First-principles data

According to GGA-PBE, an ordered In0.5Ga0.25Al0.25P(010) slab (space group Cm, monoclinic) (thickness t = 10.0 Å) has an electron affinity (EA) of 3.83 eV.
According to GGA-PBE, rhombohedral AlInSb$_2$(11$\bar{2}$0) (space group R3m, no. 160) (4.5 Å film) has an electron affinity (EA) of 3.77 eV.
According to GGA-PBE, neutral antisite molybdenum on the tungsten sublattice (Mo$_{W}$) in a sheet of MoWS$_4$ (36-atom cell) has an electron affinity (EA) of 4.19 eV.
At the GGA-PBE level, rhombohedral PtCs$_2$Cl$_3$I$_3$(11$\bar{2}$0) (space group R3m, no. 160) (12.1 Å film) shows an electron affinity (EA) of 4.75 eV.
At the HSE06@PBE level, the (100) surface of LiNO2 (space group Imm2) (9.9 Å film) shows an electron affinity (EA) of 3.11 eV.
According to DFT-LDA, orthorhombic AlGa$_2$PAs$_2$(010) (space group Imm2, no. 44) (5.9 Å film) has an electron affinity (EA) of 5.21 eV.
At the r²SCAN level, a two-dimensional crystal of PtMnSe$_4$ shows an electron affinity (EA) of 5.13 eV.
At the HSE level, the (110) face of stishovite (SiO$_2$) (space group P4$_2$/mnm, no. 136) (12.0 Å film) shows an electron affinity (EA) of 3.66 eV. Experimentally, SiO2 (amorphous) has an electron affinity of 0.9 eV (300 K, approximate).
According to GGA-PBEsol, the (100) surface of rutile GeO2 (space group P42/mnm) (8.9 Å film) has an electron affinity (EA) of 6.18 eV.
According to DFT-LDA, 2H-GaSb(11$\bar{2}$0) (6.5 Å film) has an electron affinity (EA) of 4.70 eV. As measured, GaSb (zinc blende, F-43m) has an electron affinity of 4.06 eV.
According to HSE06@PBE, the (110) surface of thortveitite-type In2Ge2O7 (space group C2/m) (5.3 Å film) has an electron affinity (EA) of 5.59 eV.
According to r²SCAN, orthorhombic GeSiO$_4$(100) (space group Cmmm, no. 65) (9.2 Å film) has an electron affinity (EA) of 4.74 eV.